DFT results

| compound | symmetry | system | functional | remark | result |
|---|---|---|---|---|---|
| ordered Ta0.6Nb0.4N | Amm2 | - | r²SCAN | - | volume 10.8 Å3/atom |
| Br2KPZr | P-6m2 | - | PET-MAD-S 1.6 (machine-learned potential) | - | G_VRH 11.64 GPa; Hill-averaged Young's modulus 31.80 GPa; second-order elastic constant C11 62.32 GPa; second-order elastic constant C12 54.55 GPa; second-order elastic constant C13 15.64 GPa; second-order elastic constant C33 66.30 GPa |
| HfN5Nb2Zr2 | R3m | - | r²SCAN | - | calculated density 8.982 g/cm³; mean NN distance 2.237 Å; lattice parameter along the a axis 3.179 Å; lattice constant c 39.09 Å; avg. NN distance at the Zr site (6 neighbors) 2.285 Å |
| CuPbTe2 | P4/mmm | - | r²SCAN+D3(BJ) | doubtful | mean carrier speed at the Fermi energy 5.235 10⁵ m/s |
| GaIn5N6 | P31m | - | PET-OMAD-S (machine-learned potential) | - | second-order elastic constant C44 50.80 GPa; VRH Poisson's ratio 0.316; calculated Vickers hardness (empirical relation) 8.688 GPa; longitudinal wave speed c_L in a polycrystal 5.596 km s⁻¹; transverse elastic wave velocity in the polycrystal 2.904 km s⁻¹; Θ_D (elastic) 394.5 K |
| ordered Hf0.25Ti0.75O2 | C2/m | +1.5% uniaxial strain along [001], other dimensions held | GGA-PBE | - | orientationally averaged effective hole mass (harmonic average) 3.673 m₀; ΔE vs. the undeformed cell 2.034 meV per atom; σ_uniaxial (tensile > 0) 3.825 GPa |
| MoRu | P-6m2 | +0.8% biaxial strain in the (0001) plane | GGA-PBEsol | - | out-of-plane strain ε_⊥ for the (0001) orientation -0.514 % |
| As5Ga7Sb2 | R3m | - | GGA-PBE | - | calculated density 5.133 g/cm³; mean NN distance 2.514 Å; lattice parameter along the a axis 4.166 Å; lattice constant c 71.42 Å; avg. NN distance at the Sb site (4 neighbors) 2.628 Å |
| ordered Ga0.5Al0.5N | P4/mmm | - | PET-OMat-S (machine-learned potential) | - | lowest ω_opt(Γ) (< 0 if imaginary) 220.3 cm-1 |
| AlB2N3 | Amm2 | at 2 GPa | LDA | - | calculated band-gap energy 3.09 eV |
| AlB4Ta | Pmmm | - | GGA-PBE | without LO-TO splitting | highest optical phonon frequency at Γ 955 cm-1 |
| PbTiO3 | R3m | - | PBE0 | doubtful: the step to a band edge, which was taken from another method's bands, may not hold here | calculated band-gap energy 4.09 eV |